First-principles data

At the GGA-PBEsol level, Ni at the Σ9 (221)[11̄0] symmetric tilt boundary in face-centred cubic Rh (solute coverage 1.15 atoms/nm²) (remark: the same calculation in r2SCAN missed its lab check) shows a segregation energy from its most stable site in bulk Rh (negative if bound) (most stable site) of -0.12 eV.